Computed values

Crystal	Space group	Case	Method	Remark	Result
monoclinic CdZn2HgSSe3	Cm, #8	(001)-plane biaxial strain: +1.5%	HSE	-	longest distance from Zn to its first shell of neighbours 2.497 Å; strain normal to the (001) plane -1.629 %
orthorhombic Zn2CdCaS4	Amm2, #38	uniaxial strain ∥ [100]: +1.5%	r²SCAN	-	longest distance from Zn to its first shell of neighbours 2.407 Å; mean transverse strain -0.462 %
orthorhombic Ni2ZnCa2	Immm, #71	(100)-plane biaxial strain: +0.8%	r²SCAN	-	longest distance from Zn to its first shell of neighbours 2.457 Å; strain normal to the (100) plane -0.714 %
orthorhombic ZnBaO2	Cmcm, #63	(010)-plane biaxial strain: +2%	r²SCAN	-	longest distance from Zn to its first shell of neighbours 2.025 Å; strain normal to the (010) plane -1.462 %
Mg2CdZnSe4	Cm	+0.8% biaxial strain in the (001) plane	r²SCAN	-	longest distance from Zn to its first shell of neighbours 2.525 Å; strain normal to the (001) plane -0.888 %
monoclinic V2ZnO6	C2, #5	shear strain of +5.4% between the [010] and [001] directions	GGA-PBEsol	doubtful	longest distance from Zn to its first shell of neighbours 1.960 Å
orthorhombic Ga2AlZn3Y6	Immm, #71	uniaxial strain ∥ [001]: +2.4%	r²SCAN	-	longest distance from Zn to its first shell of neighbours 3.677 Å; mean transverse strain -0.489 %
monoclinic Sn2Zn2As3Sb	C2, #5	(001)-plane biaxial strain: -1.6%	r²SCAN	-	longest distance from Zn to its first shell of neighbours 2.602 Å; strain normal to the (001) plane 1.302 %